Simulation summary

Crystal; Symmetry; System; Functional; Remark; Result
Si(110), with one H on each top Si atom; -; "etch step (*Si)(*SiH)SiF2 + HF(g) + H2O(g) → (*SiH)SiF3 + *SiH + H2O(g) (HF breaking the Si-Si back bond, with H2O as the proton's relay; once the site has reacted with 1 HF), 1.25 nm² cell"; HSE06-D3(BJ)//r2SCAN+rVV10; its k-points omit Γ, so the gap may be too wide; "calculated gap of the thin slab with its surface states (before the step) 2.49 eV; highest occupied level of the slab (before the step, relative to vacuum) -5.75 eV; lowest unoccupied level of the slab (before the step, relative to vacuum) -3.26 eV; calculated gap of the thin slab with its surface states (after the step, with any gaseous product gone) 2.55 eV; highest occupied level of the slab (after the step, with any gaseous product gone, relative to vacuum) -6.03 eV; lowest unoccupied level of the slab (after the step, with any gaseous product gone, relative to vacuum) -3.48 eV"
amorphous Al2O3 with 7.2 OH per nm²; -; "reaction O-[C2H6ClSi]* + MoCl5 → O-MoCl4* + [C2H6ClSi]Cl at a full inhibitor layer of dichlorodimethylsilane (bound by SiMe2Cl2 + H* → SiC2H6Cl* + HCl; 3.6 per nm²), 1.11 nm² cell, gas at 10 Pa"; transition-state theory on HSE06-D3(BJ)//r2SCAN+rVV10; "not checked against measurements; from a constrained structure, not a true saddle; one patch of a glass that a learned potential made; the final products' energy is unknown; the slab has a lower form; with estimated vibrations"; "log10 of the net rate per site in s⁻¹, ignoring competing reactions (250 °C) -30.8; log10 of the net rate per site in s⁻¹, ignoring competing reactions (400 °C) -24.5; log10 of the net rate per site in s⁻¹, ignoring competing reactions (550 °C) -20.4"
InGaZnO4 (IGZO); P2/m; Br hopping between interstitial positions, with its cations ordered, path: the lowest for long-range travel along one line, charge +1; DFT-HSE06; "a rival form or path lies close; not checked against measurements"; "lowest principal value of the saddle's elastic dipole less the ground state's orientation average (positive if it expands the crystal) -16.2 eV; middle principal value of the saddle's elastic dipole less the ground state's orientation average (positive if it expands the crystal) -3.4 eV; highest principal value of the saddle's elastic dipole less the ground state's orientation average (positive if it expands the crystal) 4.6 eV"
IrCp(CO)2 adsorbed on Ir(111); -; -; detailed balance with unit sticking on r2SCAN+rVV10//rev-vdW-DF2; the same calculation in rev-vdW-DF2 missed its lab check on binding energies; "log10 of the desorption rate constant in s⁻¹ (200 °C) -24.1; log10 of the desorption rate constant in s⁻¹ (300 °C) -16.6; log10 of the desorption rate constant in s⁻¹ (400 °C) -11.3"
monoclinic hafnia; P21/c; Mo on the Hf site, spin state with total moment 1 μB for defect charge -3 and 0 μB for defect charge -4, metastable form of the defect at charge -3; HISS + one-dimensional multiphonon theory with HSE06 coupling; "one charge is never the lowest (negative U); the repulsion is overstated; such values missed their lab check badly, and real capture can be far faster"; direct multiphonon capture cross-section at 300 K (electron capture at charge -3) 1.1e-23 cm²
4H-SiC; P63mc; interstitial N next to interstitial O, 4H polytype, charge +1, on the C site with 4 Si at 1.89 Å; DFT-r2SCAN; -; "Bader charge of Si (mean over 2 atoms 3.7 Å from the defect's centre) 2.71 e; Bader charge of C (one atom 3.9 Å from the defect's centre) -2.73 e"
(Li, Ti)-codoped w-GaN with Li on 2.08% and Ti on 4.17% of cation sites; -; zero external stress, random alloy modelled by one Ga45Ti2LiN48 SQS; r2SCAN+rVV10; -; "effective coordination number of N 4.0; mean bond length of N 1.945 Å"
initially bare α-MoO3(010), after replacing 10.8 O per nm² by 2 F each; -; reaction O(surface) + 2 HF(g) → 2 F(surface) + H2O(g), 1.29 nm² cell; rev-vdW-DF2//r2SCAN+rVV10; "not checked against measurements; a rebuilt layer, which a real surface needn't reach; the slab may be too thin"; "mean reaction energy (from zero up to this coverage) -0.39 eV; mean reaction energy (from 7.0 per nm² up to this coverage) -0.40 eV"